DFT results

| compound | case | theory | remark | E_ads for reactive adsorption from the gas phase (negative if exothermic) [eV] |
|---|---|---|---|---|
| NH3 adsorbed on AlN(0001), with OH on three in four of the top Al atoms and H2O on the rest | coverage 1.00 per nm², reacted: NH4 (with H from the surface, unbound) | ωB97M-V//r²SCAN+rVV10 | not checked against measurements; the slab has an unscreened polarization field; the surface is metastable, as it has a lower form; other products may be lower | -0.74 |
| ZrCl4 adsorbed on hydroxylated bixbyite Y2O3(111), with 3.1 bridging OH per nm² | coverage 0.52 per nm², reacted: split into ZrCl3 (on O and Y) and Cl (on Y), 1 Zr-Cl bond opened | HSE06-D3//r²SCAN+rVV10 | not checked against measurements; other products may be lower | -5.72 |
| atomic H adsorbed on Si(111), with one H on each top Si atom | coverage 0.87 per nm², reacted: H2 (with H from the surface, unbound) | ωB97M-V//r²SCAN+rVV10 | not checked against measurements; other products may be lower | -1.03 |
| RuO4 on (2×1) Si0.5Ge0.5(100) with the dimer dangling bonds saturated by chlorine, one Cl per dimer atom | coverage 0.82 per nm², reacted: split into RuO2 (on Ge and Si), O (on Ge and Si) and O (on Si), 2 Ru-O bonds opened | r²SCAN+rVV10 | not checked against measurements; one random arrangement of the alloy; other products may be lower | -5.78 |